r2SCAN+U predicts that Al2MgMnO6 (space group R3) has a ρ_calc of 4.23 g cm⁻³ and a formation energy with respect to competing phases of 42 meV atom⁻¹.
r2SCAN+rVV10 gives F6SiTl2 (space group Fm-3m) a ρ_calc of 6.31 g cm⁻³, a formation energy with respect to competing phases of 7 meV atom⁻¹ and an energy of cohesion of 4.51 eV atom⁻¹. Experimentally, F6SiTl2 (Fm-3m) has a density of 5.72 g/cm³.
r²SCAN gives LuMgNi2 (space group Fm-3m) a ρ_calc of 8.30 g cm⁻³, a formation energy with respect to competing phases of 93 meV atom⁻¹, an energy of cohesion of 4.07 eV atom⁻¹ and an electronic density of states at the Fermi level N(EF) of 0.65 per eV per atom.
r²SCAN gives MgN3Zr2 (space group Pnma) a ρ_calc of 5.95 g cm⁻³, a formation energy with respect to competing phases of 5 meV atom⁻¹, an energy of cohesion of 6.32 eV atom⁻¹ and an electronic density of states at the Fermi level N(EF) of 0.16 per eV per atom.
r²SCAN predicts that Y3SnN4 (space group Pm-3m) has a ρ_calc of 6.32 g cm⁻³, a formation energy with respect to competing phases of 148 meV atom⁻¹, an energy of cohesion of 5.67 eV atom⁻¹ and an electronic density of states at the Fermi level N(EF) of 0.16 per eV per atom.
r2SCAN+rVV10 predicts that rhombohedral Sb (space group R-3m) has a ρ_calc of 6.59 g cm⁻³, a formation energy with respect to competing phases of 0 meV atom⁻¹, an energy of cohesion of 2.80 eV atom⁻¹ and an electronic density of states at the Fermi level N(EF) of 0.07 per eV per atom. When it is measured, the density is 6.691 g/cm³ (at STP) and the cohesive energy is 63.2 kcal/mol (enthalpy of atomization).
r²SCAN gives Ru2InP (space group Pmmn) a ρ_calc of 9.07 g cm⁻³, a formation energy with respect to competing phases of -18 meV atom⁻¹, an energy of cohesion of 5.04 eV atom⁻¹ and an electronic density of states at the Fermi level N(EF) of 0.47 per eV per atom.
r²SCAN gives Cs4InNbP4 (space group P21212) a ρ_calc of 4.08 g cm⁻³, a formation energy with respect to competing phases of -4 meV atom⁻¹ and an energy of cohesion of 3.17 eV atom⁻¹.
r2SCAN+rVV10 predicts that Ba3LaN8Ti2Zr2 (space group Pm) has a ρ_calc of 5.98 g cm⁻³, a formation energy with respect to competing phases of 30 meV atom⁻¹, an energy of cohesion of 6.07 eV atom⁻¹ and an electronic density of states at the Fermi level N(EF) of 0.20 per eV per atom.
r2SCAN+rVV10 predicts that As3LiSi2 (space group Cmc21) has a ρ_calc of 3.72 g cm⁻³, a formation energy with respect to competing phases of 28 meV atom⁻¹ and an energy of cohesion of 3.67 eV atom⁻¹.
r²SCAN predicts that normal spinel Ga2MgO4 has a ρ_calc of 5.22 g cm⁻³, a formation energy with respect to competing phases of 20 meV atom⁻¹ and an energy of cohesion of 5.05 eV atom⁻¹. In experiments on Ga2MgO4 (Fd-3m), the density is 5.298 g/cm³ (spinel, X-ray density).
r²SCAN predicts that Y2CF2 (space group P-3m1) has a ρ_calc of 5.15 g cm⁻³, a formation energy with respect to competing phases of -105 meV atom⁻¹ and an energy of cohesion of 6.23 eV atom⁻¹.
r2SCAN+U gives AgFeGe2O6 (space group C2/c) a ρ_calc of 5.56 g cm⁻³ and a formation energy with respect to competing phases of 28 meV atom⁻¹.
r²SCAN gives Al2AsCaIr2O6SbSr3 (space group P4mm) a ρ_calc of 7.06 g cm⁻³ and a formation energy with respect to competing phases of 81 meV atom⁻¹.
r2SCAN+rVV10 gives Bi3O9Sm8 (space group I-4m2) a ρ_calc of 8.15 g cm⁻³, a formation energy with respect to competing phases of 48 meV atom⁻¹ and an electronic density of states at the Fermi level N(EF) of 0.09 per eV per atom.
GGA-PBEsol gives SrTaN2 (space group R-3m) a ρ_calc of 9.54 g cm⁻³, a formation energy with respect to competing phases of 68 meV atom⁻¹ and an electronic density of states at the Fermi level N(EF) of 0.33 per eV per atom.
r2SCAN+rVV10 gives TaRu2Cd (space group Fm-3m) a ρ_calc of 13.19 g cm⁻³, an energy of cohesion of 5.90 eV atom⁻¹ and an electronic density of states at the Fermi level N(EF) of 0.862 per eV per atom.
GGA-PBEsol gives CaIr4B4 (space group P42/n) a ρ_calc of 12.53 g cm⁻³, a formation energy with respect to competing phases of -16 meV atom⁻¹ and an electronic density of states at the Fermi level N(EF) of 0.48 per eV per atom.
r2SCAN+U gives Cu2La2O5 (space group Pbam) a ρ_calc of 7.17 g cm⁻³ and a formation energy with respect to competing phases of 18 meV atom⁻¹.
r²SCAN gives Be2B2O5 (space group P21) a ρ_calc of 3.11 g cm⁻³, a formation energy with respect to competing phases of 33 meV atom⁻¹ and an energy of cohesion of 6.53 eV atom⁻¹.
r2SCAN+rVV10 predicts that CaCu2GeSnTe4 (space group R3m) has a ρ_calc of 6.13 g cm⁻³, a formation energy with respect to competing phases of 101 meV atom⁻¹ and an energy of cohesion of 3.54 eV atom⁻¹.
r2SCAN+U gives CrVO4 (space group Cc) a ρ_calc of 4.61 g cm⁻³ and a formation energy with respect to competing phases of 41 meV atom⁻¹.
r²SCAN predicts that TiGeO4 (space group P2/c) has a ρ_calc of 5.27 g cm⁻³, a formation energy with respect to competing phases of 30 meV atom⁻¹ and an energy of cohesion of 5.86 eV atom⁻¹.
r²SCAN predicts that MoN2Ta (space group P-6m2) has a ρ_calc of 12.11 g cm⁻³, a formation energy with respect to competing phases of 131 meV atom⁻¹, an energy of cohesion of 6.61 eV atom⁻¹ and an electronic density of states at the Fermi level N(EF) of 0.46 per eV per atom.
r2SCAN+rVV10 predicts that Sb4SeTe2 (space group R-3m) has a ρ_calc of 6.26 g cm⁻³, a formation energy with respect to competing phases of 10 meV atom⁻¹, an energy of cohesion of 2.81 eV atom⁻¹ and an electronic density of states at the Fermi level N(EF) of 0.02 per eV per atom.
r²SCAN predicts that Al4C10Zr7 (space group P-3m1) has a ρ_calc of 5.47 g cm⁻³, a formation energy with respect to competing phases of 25 meV atom⁻¹, an energy of cohesion of 6.95 eV atom⁻¹ and an electronic density of states at the Fermi level N(EF) of 0.12 per eV per atom.
r2SCAN+rVV10 gives Al2BiP (space group I-42d) a ρ_calc of 4.81 g cm⁻³, a formation energy with respect to competing phases of 66 meV atom⁻¹ and an energy of cohesion of 3.69 eV atom⁻¹.
r²SCAN predicts that Al6Sr (space group P4/mmm) has a ρ_calc of 2.74 g cm⁻³, an energy of cohesion of 3.33 eV atom⁻¹ and an electronic density of states at the Fermi level N(EF) of 0.471 per eV per atom.
r²SCAN predicts that Cu2AsPS2 (space group P31) has a ρ_calc of 4.53 g cm⁻³, a formation energy with respect to competing phases of 37 meV atom⁻¹ and an energy of cohesion of 3.56 eV atom⁻¹.
r²SCAN predicts that LiMoN2 (space group P63/mmc) has a ρ_calc of 5.72 g cm⁻³, a formation energy with respect to competing phases of 98 meV atom⁻¹, an energy of cohesion of 4.84 eV atom⁻¹ and an electronic density of states at the Fermi level N(EF) of 0.54 per eV per atom.
r2SCAN+rVV10 predicts that B2BaSe6 (space group Cmce) has a ρ_calc of 4.71 g cm⁻³, a formation energy with respect to competing phases of 6 meV atom⁻¹ and an energy of cohesion of 4.14 eV atom⁻¹.
r2SCAN+rVV10 predicts that Ca2Y3Se4I2 (space group P-3m1) has a ρ_calc of 4.99 g cm⁻³, a formation energy with respect to competing phases of 24 meV atom⁻¹, an energy of cohesion of 4.85 eV atom⁻¹ and an electronic density of states at the Fermi level N(EF) of 0.32 per eV per atom.